First-principles data

YZn2Si2 (P-3m1) by PET-OMat-S (machine-learned potential) → C11 137.0 GPa, C12 40.85 GPa, C13 54.35 GPa, C33 113.3 GPa, C44 -13.57 GPa
In6SbAs5 (P3m1), uniaxially strained by -1% along [0001] by DFT (PBEsol) → V/N 29.1 Å3/atom
ordered Hf0.25Zr0.75N (P-3m1) by DFT (PBE) → D(E) averaged from about 0.4 eV below to about 0.4 eV above E_F 0.260 states/eV per atom
TaMoN2 (P-6) by PBE+rVV10L (remark: doubtful: it includes the strain energy of another functional's geometry) → ΔE_f -0.73 eV atom⁻¹